DFT results

[GW (G₀W₀@r²SCAN)] trigonal Zn3HgMg2Se6 (P3m1), with the lattice vectors of Mg2HgZn3S6: computed electronic band gap = 1.95 eV